BeLiAs(100) surface [P4/nmm], 7.5 Å slab by MACE-MPA-0 (machine-learned potential) -> surface energy 0.63 J/m2
MgSiO₃(112̄0) surface [R3c], 9.7 Å slab by PBE+D3(BJ) (remark: doubtful: it includes the strain energy of another functional's geometry) -> surface energy 1.67 J/m2